Computed values

SevenNet-l3i5 (machine-learned potential) predicts that In2Ag4Ca3 [No. 12] (uniaxial strain ∥ [100]: +2.4%, transverse dimensions constant) has an energy relative to the unstrained cell of 2.730 meV/atom and a uniaxial stress, positive in tension of 1.417 GPa.

PET-MAD-S 1.6+D3(BJ) (machine-learned potential) predicts that CdAl4Sb4Se [R3m] (-2.4% uniaxial strain along [11-20]) has an energy relative to the unstrained cell of 3.450 meV/atom and a uniaxial stress, positive in tension of -1.621 GPa.

LDA gives SnAg2BaSe3Te [No. 1] (-3% biaxial strain parallel to (001)) an energy relative to the unstrained cell of 8.644 meV/atom and a mean in-plane stress, positive in tension of -1.674 GPa.

GFN1-xTB (tight binding) gives In6P4AsSb [No. 156] (-1% biaxial strain parallel to (0001)) an energy relative to the unstrained cell of 1.789 meV/atom and a mean in-plane stress, positive in tension of -0.994 GPa.

r²SCAN+D3(BJ) predicts that AuCl3 (gold trichloride) [No. 14] (+2% biaxial strain parallel to (001)) has an energy relative to the unstrained cell of 0.644 meV/atom and a mean in-plane stress, positive in tension of 0.283 GPa.

r2SCAN gives Sc4C3 [I-43d] (-0.8% biaxial strain in the (110) plane) an energy relative to the unstrained cell of 1.366 meV/atom and a mean in-plane stress, positive in tension of -1.931 GPa.

PET-MAD-S 1.6+D3(BJ) (machine-learned potential) predicts that Hg4CdSe5 [No. 82] (-4.5% equibiaxial strain in (001), other strain components zero) has an energy relative to the unstrained cell of 36.25 meV/atom and a mean in-plane stress, positive in tension of -4.426 GPa.

PET-OMat-S (machine-learned potential) gives Zr5VC6 [C2/m] (-0.75% biaxial strain in the (001) plane) an energy relative to the unstrained cell of 1.999 meV/atom and a mean in-plane stress, positive in tension of -3.489 GPa.

PET-OMAD-S (machine-learned potential) gives AlIn3P2Sb2 [No. 156] (+1% equibiaxial strain in (10-10), other strain components zero) an energy relative to the unstrained cell of 2.152 meV/atom and a mean in-plane stress, positive in tension of 1.202 GPa.

MACE-MPA-0 (machine-learned potential) gives Cd5Be3S7Te [Cm] (-2% uniaxial strain along [010]) an energy relative to the unstrained cell of 1.552 meV/atom and a uniaxial stress, positive in tension of -1.127 GPa.

PET-OMat-S (machine-learned potential) gives AlAu2Pd3 [No. 65] (-2% biaxial strain parallel to (001)) an energy relative to the unstrained cell of 2.891 meV/atom and a mean in-plane stress, positive in tension of -1.573 GPa.

r2SCAN predicts that Hg5MgSeTe5 [No. 156] (uniaxial strain ε = -0.75% along [1-100]) has an energy relative to the unstrained cell of 0.172 meV/atom and a uniaxial stress, positive in tension of -0.245 GPa.

GAM predicts that Nb3TaP8 [No. 1] (+1.2% biaxial strain parallel to (001)) (remark: doubtful: it relaxed to a cell whose proportions differ from the given one's by over 8%) has an energy relative to the unstrained cell of 2.571 meV/atom and a mean in-plane stress, positive in tension of 2.489 GPa.

MACE-MPA-0 (machine-learned potential) predicts that Sc8Te3Se9 [No. 5] (+1.5% biaxial strain parallel to (010)) has an energy relative to the unstrained cell of 2.946 meV/atom and a mean in-plane stress, positive in tension of 1.183 GPa.

rigid-ion Morse (force field) predicts that CaGe4O9 [No. 5] (-1% biaxial strain parallel to (010)) has an energy relative to the unstrained cell of 1.805 meV/atom and a mean in-plane stress, positive in tension of -2.220 GPa.

r²SCAN+D3(BJ) gives WMoNb2Se8 [No. 6] (+2% biaxial strain parallel to (001)) an energy relative to the unstrained cell of 10.88 meV/atom and a mean in-plane stress, positive in tension of 4.103 GPa.

r2SCAN predicts that SnPb2SrTe3S [No. 6] (uniaxial strain ∥ [100]: +2%, transverse dimensions constant) has an energy relative to the unstrained cell of 2.157 meV/atom and a uniaxial stress, positive in tension of 1.032 GPa.

PET-OMat-S (machine-learned potential) predicts that TiZr2C2 [Immm] (+2% biaxial strain in the (001) plane) has an energy relative to the unstrained cell of 12.74 meV/atom and a mean in-plane stress, positive in tension of 6.604 GPa.

r²SCAN+D3(BJ) gives C6N4 (TCNE) [No. 14] (+1.6% equibiaxial strain in (010), other strain components zero) an energy relative to the unstrained cell of -0.023 meV/atom and a mean in-plane stress, positive in tension of 0.344 GPa.

r2SCAN predicts that Zr5Ru4In [P4/mmm] (+2.4% uniaxial strain along [100]) has an energy relative to the unstrained cell of 7.855 meV/atom and a uniaxial stress, positive in tension of 5.458 GPa.

SevenNet-l3i5 (machine-learned potential) predicts that Ru3Nb [No. 139] (uniaxial strain ε = -2.4% along [001]) has an energy relative to the unstrained cell of 1.493 meV/atom and a uniaxial stress, positive in tension of -1.220 GPa.

LDA predicts that indium monotelluride-I (-2.4% biaxial strain parallel to (100)) has an energy relative to the unstrained cell of 7.435 meV/atom and a mean in-plane stress, positive in tension of -1.749 GPa.

PBEsol predicts that BaCu2S2 [I4/mmm] (+0.75% uniaxial strain along [110]) has an energy relative to the unstrained cell of 0.206 meV/atom and a uniaxial stress, positive in tension of 0.532 GPa.

PET-MAD-S 1.6 (machine-learned potential) predicts that Pb3Au2 [No. 194] (+0.5% biaxial strain parallel to (0001)) has an energy relative to the unstrained cell of 0.272 meV/atom and a mean in-plane stress, positive in tension of 0.317 GPa.